First-principles data

When rhombohedral Ti₃Nb₂C₂N₃ [R3m, #160] (ε_biax = +0.75% in the (0001) plane) is calculated with PBE, the cell parameter a is 3.093 Å, the lattice parameter c is 37.67 Å, the mass density is 6.313 g/cm^3, the average nearest-neighbor distance is 2.173 Å, the distance from carbon to the closest atom in its first coordination shell is 2.155 Å and the longest C–neighbour distance in the first coordination sphere is 2.193 Å.
When orthorhombic Ta₂Nb₃C₂N₃ [Amm2, #38] ((001) biaxial strain, ε∥ = +2%, ε⊥ = 0) is calculated with PBE, the electronic DOS in a window of about ±0.2 eV centered on the Fermi energy is 0.526 states/eV per atom, the strain energy Es is 19.94 meV atom⁻¹ and the avg. in-plane stress (+ = tension) is 14.17 GPa.
When monoclinic ZrMoTe₄ [P2/m, #10] is calculated with LDA (remark: doubtful: it includes the strain energy of another functional's geometry), the heat of formation is -0.41 eV per atom.
When L21 MnAu₂Al is calculated with r2SCAN, the net magnetization is 1.02 μ_B/atom. Experimentally, MnAu2Al (Fm-3m) has a saturation moment per atom of 0.775 μB.